We ran r2SCAN on orthorhombic LiBiBaSSe₂ (Cmcm) and found that its density is 5.688 g/cm³, its mean nearest-neighbor separation is 2.696 Å, its unit-cell edge length a is 4.273 Å, its b is 13.99 Å, its cell length c is 10.61 Å and its mean bond length between the Bi site and its 6 nearest neighbours is 2.909 Å. We ran PBEsol on orthorhombic Ti₂WGe₃ (Amm2) and found that its density of states N(E) averaged over approximately EF ± 0.2 eV is 0.508 states/eV per atom. We ran r2SCAN on rhombohedral SnCd₂Pb₂Se₅ (R3m) (R3m order with 12% unlike pairs) and found that its ΔHf is -0.60 eV/atom. We ran r2SCAN on Ba4CuPdSi6 (Fmm2) and found that its ΔHf is -0.57 eV/atom. We ran rSCAN on tetragonal MnRb₂Br₄ (I4/mmm) (on the lattice of Rb2MnCl4) and found that its net magnetic moment μ is 0.71 μB/atom. When Co6AgRu2Al6 (Fmmm) is calculated with r2SCAN, the net magnetic moment μ is 0.56 μB/atom. We ran PET-OMat-S (machine-learned potential) on cubic NiMn₂Cr (Fm3̄m) (remark: doubtful: the cell is unstable against strain in DFT) and found that its bulk modulus is 137 GPa. When monoclinic SnSeO₅ (C2/c) (at 3 GPa) is calculated with r2SCAN, the electron effective mass is 0.45 m0. We ran MACE-MPA-0 (machine-learned potential) on orthorhombic Ni₄VZr₂Si₄ (Imm2) and found that its bulk modulus is 162 GPa. We ran OFR2 on RhSn2 (Cmce) (+2% uniaxial strain along [100], other dimensions held) (remark: doubtful: the average over energy may be far from the value at the Fermi level itself, and can even change the other way) and found that its density of states N(E) averaged over approximately EF ± 0.4 eV is 0.385 states/eV per atom. When tetragonal NiCuLuGe₂ (I4̄m2) is calculated with SCAN+rVV10, the density of states N(E) averaged over approximately EF ± 0.2 eV is 0.343 states/eV per atom. When Sr10N4SeS3 (P1) (-3% biaxial strain in the (010) plane, other dimensions held) is calculated with MS0, the electron effective mass is 0.35 m0.